First-principles data

compound; system; functional; remark; reaction energy at infinite separation of the adsorbed species [eV]
reaction Rh(EtCp)(chd)* + O* → Rh(EtCp)* + cyclo[CH(O)CHCH2CH2CHCH]* on Rh(211); chd: 1,3-cyclohexadiene; optB88-vdW//rev-vdW-DF2; this method puts whole depositions too far uphill; -0.41